First-principles data

At the HSE06 level, Cs2TaOBr4Cl (I4mm) (remark: doubtful: it includes the strain energy of another functional's geometry) shows an energy of mixing from Cs2TaOCl5 and Cs2TaOBr5 in the I4mm structure of 7.379 meV/atom.
According to HSE06, Cs2TaOBrCl4 (I4mm) (remark: doubtful: it includes the strain energy of another functional's geometry) has an energy of mixing from Cs2TaOCl5 and Cs2TaOBr5 in the I4mm structure of -3.836 meV/atom.